{"compound": "SiH2Br2* → SiH2Br* + Br* on the Sc/Si-terminated ScSi(010) surface (lattice constants c < a < b)", "method": "RPBE//rev-vdW-DF2", "remark": "it probably has a faster way to split; no saddle was found on the path", "apparent activation energy along the proposed path, relative to the reactant in the gas phase [eV]": -2.17}
{"compound": "CF4 adsorbate on hydroxylated rutile SnO2(110) with surface densities of 4.7 nm⁻² terminal OH and 4.7 nm⁻² bridging OH", "system": "associative (non-dissociative) adsorption at 0.78 nm⁻²", "method": "ωB97M-V//r2SCAN+rVV10", "remark": "not checked against measurements; depends on the slab's thickness", "E_ad (negative values indicate attraction to the surface) [eV]": -0.25}
{"compound": "solid Yb(C11H24N3)(C5H5)2 (C11H24N3 has SMILES CC(C)[N-]C(=NC(C)(C)C)NC(C)C)", "system": "molecular crystal, space group Pbca, 8 formula units per primitive cell", "method": "r2SCAN-D4//rev-vdW-DF2", "remark": "the same calculation in rev-vdW-DF2 missed its lab check on differences between like compounds", "static energy of sublimation ΔE_sub, phonons and molecular vibrations excluded [kJ/mol]": 120.9, "heat of sublimation at 298 K (approximated as static energy − 2RT) [kJ/mol]": 115.9, "D4 contribution to ΔE_sub (static) [kJ/mol]": 80.1}
{"compound": "single O adatom on the Rh(110) surface", "method": "RPBE", "remark": "the same calculation in r2SCAN+rVV10 missed its lab check on barriers", "activation energy for adatom hopping along the easiest direction [eV]": 0.734, "hopping diffusion barrier along the second easiest direction [eV]": 0.764}
{"compound": "Ti diffusion along the coincidence interface of Ru(0001) with Ti-terminated TiN(111)", "system": "matched at 16:13 surface cells, rotated by 13.9°, TiN strained by 0.3% and 0.3%", "method": "RPBE", "remark": "the same calculation in r2SCAN missed its lab check; an idealized interface", "energy change on segregation from the lowest-energy site in bulk Ru (negative if energetically favourable) [eV]": -0.18}
{"compound": "single Zr atom adsorbed on a suspended h-BN monolayer", "method": "dielectric-dependent range-separated hybrid r2SCAN", "remark": "such values missed their lab check", "ε(+/0) − E_v [eV]": 3.73, "ε(+1/0) vs. vacuum [eV]": -4.12}
{"compound": "rock-salt phase of Al0.67Sc0.33N containing 2.08 at.% Hf (cation basis) and 2.08 at.% C (anion basis)", "system": "σ = 0, single SQS configuration, Al31Sc16HfCN47", "method": "HSE06 on r2SCAN+rVV10 geometries", "remark": "not checked against measurements", "valence-band maximum relative to that of the wurtzite phase, aligned at the anions [eV]": 0.68, "E_CBM − E_CBM(wurtzite), aligned at the anions [eV]": -1.03}
{"compound": "elementary step SiH2Cl2* → SiHCl2* + H* on the Si-terminated (110) surface of Mo3Si at a preadsorbed Si coverage of 8.9 nm⁻²", "system": "cell cross-section 1.35 nm^2", "method": "r2SCAN+rVV10//rev-vdW-DF2", "remark": "the same calculation in rev-vdW-DF2 missed its lab check on clean surfaces' barriers; it binds differently on the clean surface", "ΔΔE_TS (covered − clean, each vs. gas phase) [eV]": 1.34}
{"compound": "beta-Ga2O3", "space_group": "C2/m", "system": "Mg on Ga's site next to interstitial Ga, charge +1, spin 1/2, on the Ga site with 6 O at a mean 2.00 Å, about C1 symmetry, nucleus: Mg with 6 O at 2.01 to 2.17 Å, part of the defect, 3.22 Å from the atom with the most spin", "method": "PBEsol on HSE06 geometries", "remark": "this charge is never the stable one; the isotropic part lacks core polarization", "A_iso(²⁵Mg) [MHz]": -0.41, "²⁵Mg axial hyperfine parameter b (A∥ = a + 2b) [MHz]": -0.08}
{"compound": "amorphous In-Ga-Zn-O (In:Ga:Zn = 5:1:3)", "system": "O atom (bonded to 1 In, 2 Ga and 1 Zn; to 1 In and 2 Ga without the defect; 3.63 Å from the defect) at an O vacancy holding one H (charge -1; as H on metal; the missing O was bonded to 2 In and 2 Zn; nearest metals In at 1.6 Å, In at 2.0 Å, Zn at 2.1 Å, Zn at 3.2 Å and Zn at 3.5 Å)", "method": "r²SCAN", "remark": "such values missed their lab check; a learned potential made the glass; metals trap two of the electrons, and in HSE06 such forms are almost never as stable as charge +1; the sign means little, as η is near 1", "oxygen-17 quadrupolar coupling C_Q [MHz]": -3.51, "quadrupole asymmetry parameter η": 0.91}
{"compound": "N dangling bond (backed by two Si) near the interface of nitrided SiO2 on Si0.75Ge0.25(110) strained to Si", "system": "0.3 Å into the amorphous SiO2 from interface 2, total charge 0, reaction: N-H → bare N + H on a nearby anion", "method": "HISS", "remark": "one path at one site in one model; not checked against measurements", "E_a,fwd [eV]": 2.51, "reverse barrier [eV]": 0.06, "total-energy change from initial to final state [eV]": 2.45}
{"compound": "4H-SiC", "space_group": "P6_3mc", "system": "C_Si-Ga_Si associate, 4H, -1 charge state, two Si sites coordinated by 4 C (1.89–1.90 Å) and by 4 C (1.88–1.89 Å) respectively", "method": "r²SCAN", "remark": "such values missed their lab check", "initial-state ΔE_B(C 1s) w.r.t. perfect crystal (one atom at r = 3.1 Å from defect center, higher-valued of 2 site types at this r) [eV]": 0.37, "initial-state contribution to the Si 2p XPS binding-energy shift from the pristine crystal, averaged over 2 atoms 3.5 Å from the defect centre [eV]": -0.54, "initial-state Si 2p BE shift vs. pristine bulk (one atom, 3.9 Å from defect center) [eV]": -0.55, "initial-state contribution to the Si 2p XPS binding-energy shift from the pristine crystal, averaged over 2 atoms 4.0 Å from the defect centre [eV]": -0.29, "initial-state Si 2p BE shift vs. pristine bulk (one atom, 4.1 Å from defect center) [eV]": -0.52, "initial-state Si 2p BE shift vs. pristine bulk (one atom, 4.5 Å from defect center) [eV]": -0.31}